1. HF2⁻-induced Si–O bond scission in Si(CH3)3–OSiH3 (low-k OSG cluster model) in aqueous solution, with 3 extra explicit water molecules and 1 M etchant, via a direct route with no adduct, other than the lowest route identified: LC-ωPBE-D3(BJ)/SMD//B3LYP-D4 (remark: this method missed its lab check) ΔG‡ at 25 °C (maximum rise in G from the reactants or any prior minimum) 95.9 kJ/mol
2. gas-phase reaction WF4Cl2 → WF4Cl + Cl: PBE0-D3(BJ) reactant W-Cl distance to the leaving group 2.269 angstrom, total Wiberg-Mayer bond order to the dissociating ligand 0.94, relaxed force constant of the breaking bond 265 N/m, net charge on the dissociating ligand in the undissociated reactant from Bader analysis -0.43 e, unrelaxed electronic dissociation energy 390 kJ/mol
3. a-Ta2O5 (4.7 OH/nm²), reaction OH* + BuSH → SBu* + H2O (BuSH = butanethiol), lateral cell area 1.27 nm², under 10 Pa of gas: transition-state theory on ωB97M-V//r2SCAN+rVV10 (remark: r2SCAN+rVV10 missed its lab check on sticking probabilities; a lower path may exist; one patch of a glass that a learned potential made; the slab has a lower form) log10 of the site-normalised net rate (s⁻¹) at 150 °C, parallel reactions not considered -2.6, log10 of the site-normalised net rate (s⁻¹) at 250 °C, parallel reactions not considered -2.0, log10 of the site-normalised net rate (s⁻¹) at 350 °C, parallel reactions not considered -1.9, log10 of the site-normalised net rate (s⁻¹) at 450 °C, parallel reactions not considered -1.9
4. α-cristobalite SiO2(101) terminated by 4.9 non-geminal single silanol groups per nm², reaction O-H* + SiMe3(NC4H8) → O-SiMe2(NC4H8)* + CH4 (first ligand exchange), surface cell area 1.63 nm²: ωB97M-V//r2SCAN+rVV10 with a CCSD(T) cluster correction (remark: not checked against measurements) adsorption energy before reaction (negative if bound) -1.02 eV, energy of reaction between isolated reactants and isolated products -1.90 eV, ΔE_rxn from the separated reactants to the adsorbed products, prior to desorption -2.08 eV, desorption energy of the gaseous product 0.18 eV
5. gas-phase dissociation SiMe2F → SiMe2 + F: r2SCAN-D4//ωB97X-D3(BJ) (remark: not checked against measurements) ΔE_diss(0 K) 5.78 eV
6. Pca2₁ ZrO2 with 6.25% Ce on the cation sites, film orientation (001), biaxial strain 0%, one Zr30Ce2O64 SQS, switching path: uniform, polar ↔ spacer layer swap: HSE06 on r2SCAN+rVV10 geometries calculated electronic band gap (at the transition state) 4.16 eV
7. gaseous BCl2(NHMe)⁻, doublet, anion of: dichloro(methylamino)borane: ωB97X-D3(BJ) (remark: the ion is at best metastable) maximum Hirshfeld atomic spin population for Cl 0.11, Hirshfeld spin population on the methylamido ligand 0.17
8. intermediate 2 of the aqueous In(OH)2(H2O)-SbH2 + HCl reaction (In-Sb bond breaking, cluster model of InSb), 3 further explicit waters, etchant at 1 mol/L, its parts already together, a path on which the metal first binds the new group; at this point: with the bond whole and a new group other than water on the metal: ωB97M-V/SMD//B3LYP-D4 In(central)–Sb(leaving) Wiberg index 0.46, intrinsic atomic orbital partial charge on the central indium atom 1.33 e, IAO charge on the leaving Sb 0.52 e, Wiberg bond index of the newly formed In–Cl bond 0.68
9. bare Cu(100) slab, surface Cu atom (bonded to 8 Cu, and to Si of the adsorbate; 0.1 Å above the adsorbate-free surface's top heavy atom; one of 2 alike) beside the adsorbed product of the step SiMe3(NMe2) → SiMe3* + NMe2*, adsorbed at an areal density of 0.99/nm²: r2SCAN ΔSCF on r2SCAN+rVV10 geometries (remark: its lab check passed, but had no case like this; the product may have lower forms) Cu 2p3/2 core-level binding energy (CLBE, Fermi-level reference, aligned to one measured peak) 932.70 eV, Cu 2p3/2 binding energy shift relative to the substrate peak -0.10 eV, initial-state contribution to the substrate-referenced copper 2p3/2 binding-energy shift -0.27 eV, final-state contribution to the Cu 2p3/2 core-level shift relative to the substrate peak 0.17 eV
10. surface-hydroxylated (0001) α-Al2O3 (areal density of bridging OH = 15.3 nm⁻²), N atom (in C6H17HfN2O; bonded to 2 C and Hf; one of 2 alike) of the adsorbed product of the step O-Hf(NEtMe)3* + H2O → O-Hf(NEtMe)2(OH)* + HNEtMe (earlier: Hf(NEtMe)4 binds at O-H and loses NEtMe as HNEtMe), adsorbed at an areal density of 0.73/nm²: r2SCAN+rVV10 (remark: the product may have lower forms) N-C bond length (min) 1.44 angstrom, maximum bond distance r_max(N–C) 1.45 angstrom, N–Hf bond length 2.05 angstrom, height above the topmost non-hydrogen atom of the adsorbate-free surface 2.8 angstrom
11. the reaction NHNH* → 2 NH* on Ru(10-15): RPBE//rev-vdW-DF2 (remark: not checked against measurements) ΔE_rxn (species adsorbed separately) -1.58 eV
12. 4H-SiC [No. 186], Ir at an interstitial site (Ir_i), spin magnetic moments of 1 and 0 μB in charge states 0 and -1, respectively: r²SCAN (remark: from an extrapolated curve; such barriers missed their lab check, and real ones can be far lower) classical hole-capture energy barrier from the crossing of the configuration-coordinate curves, initial charge -1 1.30 eV
13. cubic Ta [No. 229], substrate-free layer, 0.7 nm thick, parallel to the (110) plane, thickness: 3 atomic layers, adsorbate: N (ordered, top side only), coverage: 6.5 atoms/nm²: r²SCAN (remark: not checked against measurements) nitrogen adsorption energy ΔE_ads per adatom (referenced to ½ N2, negative if favorable, without zero-point correction) -2.50 eV
14. wurtzite CoO(0001) with 5.7 bridging OH per nm² (a model of cobalt's native oxide), reaction [C4H9S]* + HfCl4 → Cl* + [C4H9S]HfCl3 at a full inhibitor layer of butanethiol (bound by BuSH + OH* → C4H9S* + H2O; 5.7 per nm²), 1.40 nm² cell, gas at 10 Pa: transition-state theory on optB88-vdW//r2SCAN+rVV10 (remark: not checked against measurements; from a constrained structure, not a true saddle; this method nearly closes the oxide's gap; with estimated vibrations) Arrhenius activation energy Ea with the adsorbed state as initial state, T = 250 °C 3.34 eV, log10(k/s⁻¹) from the adsorbed state at 250 °C -20.5, log10 of the reaction probability at 250 °C -33.9
15. amorphous Si3N4 with 4.3 NH2 and 4.3 NH per nm², reaction [C4H7O2]* + MoO2Cl2 → Cl* + [C4H7O2]MoO2Cl at a full inhibitor layer of butanoic acid (bound by nPrCOOH + NH2* → C4H7O2* + NH3; 4.3 per nm²), 1.16 nm² cell: r2SCAN+rVV10 (remark: not checked against measurements; its edge-sharing tetrahedra may be unusually reactive; one patch of a glass that a learned potential made; other bonds change too; the slab has a lower form) ΔE, separated reactants → separated products 0.74 eV
16. a-HfO2 (6.7 OH/nm²), S atom (bonded to H and C, and to Hf of the surface) of intact adsorbed HexSH, adsorbed at an areal density of 0.84/nm²: HSE06 ΔSCF on r2SCAN+rVV10 geometries (remark: its lab check passed, but had no case like this; one small patch, and a learned potential made the glass) S 2p3/2 XPS binding energy referred to the vacuum level of the surface before adsorption and calibrated to a single measured peak 168.15 eV
17. second intermediate in the aqueous cleavage of the Si-N bond of Si(NH2)2F-NHSiH3 (a cluster model of silicon nitride) by water, 1 further explicit water, in pure water, associative path; at this point: adduct: ωB97M-V/SMD//B3LYP-D4 Si(central)–N(leaving) Wiberg index 0.46, intrinsic atomic orbital partial charge on the central silicon atom 1.82 e, IAO charge on the leaving N -0.96 e, Wiberg bond index of the newly formed Si–O bond 0.80
18. amorphous In-Ga-Zn oxide (In:Ga:Zn = 4:2:3), In atom (bonded to 4 O; 2.86 Å from the defect) at an O vacancy holding one H (charge -1; as H on metal; the missing O was bonded to 1 In, 1 Ga and 1 Zn; nearest metals Zn at 1.8 Å, In at 1.8 Å, In at 2.8 Å, In at 2.9 Å and Ga at 3.1 Å): LAK on r2SCAN geometries (remark: such values missed their lab check, which had only other elements; a learned potential made the glass; metals trap two of the electrons, and in HSE06 such forms are almost never as stable as charge +1) indium-115 quadrupolar coupling C_Q 300 MHz
19. CoH(PF2)(PF3)(a) → Co(PF2)(PF3)(a) + H(a) on CoAl(110)-Al/Co: harmonic transition-state theory on rev-vdW-DF2 (remark: this method missed its lab check on barriers) lg(k_fwd/s⁻¹) at 200 °C 12.3, lg(k_fwd/s⁻¹) at 300 °C 12.5, lg(k_fwd/s⁻¹) at 400 °C 12.7, log10 of the reverse reaction rate per site in s⁻¹ at unit coverages and 300 °C 12.1
20. amorphous oxide with a metal composition of In:Ga:Zn = 1:3:6, Ga atom (bonded to 4 O at 1.79 to 1.89 Å), defect-free quenched configuration #3: HSE06 on r2SCAN geometries (remark: such values missed their lab check; a learned potential made the glass) ⁷¹Ga QCC (C_Q) -16.4 MHz
21. gas-phase dissociation SnMe(OH)2 → SnMe(OH) + OH: PBE0-D3(BJ)//ωB97X-D3(BJ) (remark: not checked against measurements) ΔE_diss(0 K) 2.40 eV
22. aqueous-phase reaction between H2O and SiH(OH)(AsH2)(SiH3) forming Si(OH)2(AsH2)(SiH3) and H2, undissociated species, c = 1 mol/L, pure H2O as implicit solvent only: LC-ωPBE-D3(BJ)/SMD//B3LYP-D4 (remark: checked against only a few measurements) ΔrG(25 °C) -74.6 kJ/mol
23. rutile MgF2 [P42/mnm], As on F's site, in the growth that favours it most, with chemical potentials relative to the elements of -0.06 eV for As and -5.12 eV for F: r2SCAN with HSE06 band edges (remark: not checked against measurements) formation energy (charge +1, Fermi level at VBM) 0.28 eV, formation energy (charge 0, Fermi level at VBM) 5.57 eV, formation energy (charge -1, Fermi level at VBM) 12.43 eV, formation energy (charge -2, Fermi level at VBM) 20.16 eV, energy of defect formation with the Fermi level at the gap centre 5.01 eV
24. a-Ga2O3, Ga atom (neighbours O at 1.85, 1.88, 1.91, 1.97 and 2.02 Å; nearest metal Ga at 2.84 Å; 5.26 Å from the defect) at an O vacancy (charge +1; the missing O was bonded to 3 Ga; nearest metals Ga at 1.8 Å, Ga at 2.1 Å, Ga at 3.0 Å, Ga at 3.2 Å and Ga at 3.3 Å): HSE06 on r2SCAN geometries (remark: not checked against measurements; a learned potential made the glass; this method's Ga and In couplings were 30 to 70% too small in two measured radicals; the isotropic part lacks core polarization; this form is never the stable one in HSE06) Ga-69 isotropic HFCC 25.8 MHz, principal hyperfine parameter Aii(⁶⁹Ga), smallest by absolute value 24.3 MHz, ⁶⁹Ga hyperfine principal value (intermediate in magnitude) 24.3 MHz, largest-magnitude principal component of the gallium-69 hyperfine interaction 28.9 MHz